Computed values

germanium (space group Fd-3m) with a substitutional nitrogen concentration of 1.4×10²¹ atoms/cm³ (3.12 at.%), periodically repeated neutral dopants, lattice constants fixed at the undoped r2SCAN values, no SOC, L-point conduction band edge / LAK on r²SCAN geometries (remark: not checked against measurements) / shift of the valence band edge on doping (aligned at the host's cores): -0.134 eV / spectral weight kept by the valence band edge: 86 % / share of the valence band edge on N: 3.2 %
InAs (F-43m) with Ge on 3.12% of the As sites (5.6×10²⁰ cm⁻³), periodic array of neutral dopants, at the undoped r2SCAN+rVV10 lattice, no spin-orbit coupling / HSE06 on r²SCAN geometries (remark: not checked against measurements) / shift of the valence band edge on doping (aligned at the host's cores): 0.130 eV / spectral weight kept by the valence band edge: 94 % / share of the valence band edge on Ge: 6.5 % / shift of the conduction band edge on doping (aligned at the host's cores): 0.077 eV / spectral weight kept by the conduction band edge: 99 % / share of the conduction band edge on Ge: 1.5 %
InAs (F-43m) at a substitutional Te doping level of 5.6×10²⁰ cm⁻³ (As-site dopant fraction x = 3.12%), periodically repeated neutral impurity, at the pure host's r2SCAN+rVV10 lattice constants, SOC not included / TASK on r²SCAN geometries (remark: not checked against measurements) / shift of the valence band edge on doping (aligned at the host's cores): -0.055 eV / spectral weight kept by the valence band edge: 99 % / share of the valence band edge on Te: 2.4 % / shift of the conduction band edge on doping (aligned at the host's cores): -0.030 eV / spectral weight kept by the conduction band edge: 99 % / share of the conduction band edge on Te: 0.9 %
Mg-doped InGaZnO4 (R3m, 6.25% of Zn sites, 7.7×10²⁰ cm⁻³), host crystal with unmixed Ga and Zn layers at its undoped r2SCAN lattice constants, regularly spaced neutral dopants, without spin-orbit effects / TASK on r²SCAN geometries (remark: not checked against measurements) / shift of the valence band edge on doping (aligned at the host's cores): -0.038 eV / spectral weight kept by the valence band edge: 95 % / share of the valence band edge on Mg: 0.1 % / shift of the conduction band edge on doping (aligned at the host's cores): 0.022 eV / spectral weight kept by the conduction band edge: 100 % / share of the conduction band edge on Mg: 0.2 %